DFT results

mBJ run on LuO8Ta2Y (space group C2), biaxially strained by +2.4% in the (001) plane, cell otherwise fixed finished: electron effective mass = 1.87 m_e
WC run on GaO4TlZn (space group R3m) finished: electron effective mass = 0.12 m_e
rev-vdW-DF2 run on NaO3P (space group R3m) finished: electron effective mass = 0.58 m_e
PBE run on Ruddlesden–Popper Li2Nb2O7Sr (space group I4/mmm), +1.5% [001] uniaxial strain finished: electron effective mass = 0.42 m_e
r²SCAN run on AsBa3O8P (space group R3m) finished: electron effective mass = 0.53 m_e
LDA run on Cr2O4Zn (space group I41/amd), +2.25% biaxial strain parallel to (001) finished: electron effective mass = 0.83 m_e
mBJ run on Pb7S6Se (space group C2/m) (remark: doubtful) finished: electron effective mass = 0.22 m_e
BLYP run on Mg3CdO4 (space group Pm-3m) finished: electron effective mass = 0.24 m_e
PBEsol run on GaIn6P7 (space group R3m), -2.4% biaxial strain parallel to (0001) finished: electron effective mass = 0.07 m_e
PBE run on Sn2SiGeO8 (space group Immm), -2.25% biaxial strain in the (001) plane finished: electron effective mass = 0.27 m_e
PBE run on Al3GaO12Zn6 (space group Cm), -2% [001] uniaxial strain finished: electron effective mass = 0.25 m_e
GFN1-xTB (tight binding) run on C8Si7Zr (space group P3m1) finished: electron effective mass = 1.70 m_e
GFN1-xTB (tight binding) run on Ti3GeO8 (space group Cm), -3% biaxial strain in the (100) plane (remark: doubtful) finished: electron effective mass = 2.48 m_e
r²SCAN run on Cd5SSe5Zn (space group Cm) finished: electron effective mass = 0.11 m_e
r²SCAN+D3(BJ) run on HfS4Sn (space group P-3m1), +0.8% [11-20] uniaxial strain (remark: doubtful) finished: electron effective mass = 0.47 m_e
PBEsol run on GaN5Sr6 (space group P63/mcm) (remark: doubtful: the gap is so narrow that the bands may be inverted) finished: electron effective mass = 0.29 m_e